DFT results

## Pt2Cu4Al9 [R3]
r²SCAN-L results
N(E) within ~0.4 eV of E_F: 0.233 states/eV per atom